## hydroxylated ZnO (wurtzite) (0001), 5.6 bridging OH/nm^2, reaction O-H* + In(NMe2)3 → O-In(NMe2)2* + HNMe2 (first ligand exchange), cell cross-section 1.08 nm² parallel to the surface
HSE06-D3(BJ)//r2SCAN+rVV10 results
remark: not checked against measurements; a more strongly bound state lies off this path; the polar slab has an unscreened field
E$_{ads}$ before reaction (negative = bound): -3.15 eV

## α-quartz SiO$_{2}$(10$\bar{1}$0) with 7.6 vicinal silanols per nm², etch step (*O)Si(OH)3 + H2O(g) → *OH + Si(OH)4(g) (H2O breaking the last Si-O back bond; once the site has reacted with 2 H2O), computational cell spanning 1.31 nm² in the surface plane
r2SCAN+rVV10 results
remark: not checked against measurements
adsorption energy E$_{ads}$ before reaction (negative = exothermic): -0.82 eV
relative energy of the separated products (separated reactants = 0): 0.79 eV
ΔE (separated reactants → adsorbed products): -0.28 eV
energy required to desorb the volatile reaction product: 1.07 eV